r²SCAN+SOC run on Ca₂Zn₇Al in P4̄m2, Sc-for-Ca substitution, substitution level 1/8 finished: electronic DOS in a window of about ±0.4 eV centered on the Fermi energy = 0.415 states/eV per atom
r²SCAN run on HfNbCr₄ in F4̄3m, Mn-for-Cr substitution, substitution level 1/16 finished: a-axis length = 6.973 Å, mean dopant-site bond length (CN = 6) = 2.459 Å, ΔV/V (per-atom volumes) = -0.392 %
HSE06 run on BaAu₂GaSi in P4/nmm finished: theoretical band-gap energy = 0.00 eV
r²SCAN run on ordered Hf₀.₆Ti₀.₄S₂ in C2/m, 2D slab, 2L finished: IP = 6.44 eV
HSE06 run on YAgSeTe in Cmm2, neutral Y self-interstitial, relative to the pure elements, supercell of 32 atoms (remark: doubtful: it includes the strain energy of another functional's geometry) finished: ΔE_f = 0.14 eV
r²SCAN+rVV10 run on Sb₂Se₂Te in R3̄m finished: a-axis length = 4.118 Å, unit-cell edge length c = 29.49 Å; vs expt.: a = 4.115 Å (tetradymite type)
HISS run on (100)-oriented ZnAl surface in P4/nmm, 9.8 Å thick (remark: doubtful: it includes the strain energy of another functional's geometry) finished: surface energy per unit area = 0.94 J/m2
EAM (force field) run on Co₄PtNi₈ in C2/m finished: atomic volume = 11.1 A^3/atom